formula & symmetry & functional & remark & top zone-centre optical mode [1/cm] \\
\hline
Al$_{5}$CuNi$_{4}$ & P4/mmm & PET-OMat-S (machine-learned potential) & without LO-TO splitting & 358 \\